First-principles data

- C1 Ge3 Si4 (#215), boron substituting for germanium (B_Ge), site fraction 1/12: DFT (PBE) (remark: doubtful: it includes the strain energy of another functional's geometry) substitution energy E_sub -0.03 eV
- AgCd2CCl (Pm), Ni substituting for Ag, 1 in 6: r2SCAN+rVV10 (remark: doubtful: it includes the strain energy of another functional's geometry) substitution energy E_sub 0.06 eV
- hafnia (#29), phosphorus substituting for oxygen (P_O) (3-fold site), site fraction 1/16: DFT (PBE) (remark: doubtful) substitution energy E_sub 7.88 eV
- Ba3LaAs2 (C2/m), Pb substituting for As, 1 in 10: DFT (PBE) (remark: doubtful: it includes the strain energy of another functional's geometry) substitution energy E_sub 1.31 eV
- zinc aluminate (#141), gallium substituting for zinc (Ga_Zn), site fraction 1/4: PW91 (remark: doubtful: it includes the strain energy of another functional's geometry) substitution energy E_sub 1.88 eV
- strontium lanthanum iron oxide (Sr2LaFeO6) (#148), potassium substituting for strontium (K_Sr), site fraction 1/6: DFT (PBE) substitution energy E_sub 3.93 eV
- TaMo4 intermetallic (#87), titanium substituting for tantalum (Ti_Ta), site fraction 1/5: DFT-LDA (remark: doubtful) substitution energy E_sub -0.22 eV
- NbWMo (P3m1), Ti substituting for Nb, 1 in 9: DFT (r2SCAN) substitution energy E_sub -0.06 eV
- InP (I-4m2), Pb substituting for In, under -0.5% of biaxial strain in the (001) plane, 1 in 16: PBE+D3(BJ) (remark: doubtful: it includes the strain energy of another functional's geometry) substitution energy E_sub 1.38 eV
- Li3Ga2 (R-3m), Cu substituting for Ga, 1 in 14: DFT (PBE) (remark: doubtful: it includes the strain energy of another functional's geometry) substitution energy E_sub 0.57 eV
- beta-trilithium phosphate, arsenic substituting for phosphorus (As_P), site fraction 1/4: DFT (r2SCAN) (remark: doubtful: it includes the strain energy of another functional's geometry) substitution energy E_sub 4.20 eV
- Br1 Li1 O4, sulfur substituting for bromine (S_Br) in a sheet, site fraction 1/4: PET-OMat-S (machine-learned potential) substitution energy E_sub -6.34 eV
- barium sodium sulfide (BaNa2S2) (#164), phosphorus substituting for sulfur (P_S), site fraction 1/12: DFT (PBEsol) substitution energy E_sub 3.45 eV
- In2AsP (P3m1), Zn substituting for In (next to 1 As and 3 P), 1 in 18: DFT (r2SCAN) substitution energy E_sub 0.76 eV
- Nb2CP (P63/mmc), Ta substituting for Nb, 1 in 16: DFT (PBEsol) substitution energy E_sub 0.10 eV
- Mo4 S4 Se1 Te3 (#8), niobium substituting for molybdenum (Nb_Mo) (next to 4 S and 2 Se), site fraction 1/8: optB88-vdW (remark: doubtful: it includes the strain energy of another functional's geometry) substitution energy E_sub -1.25 eV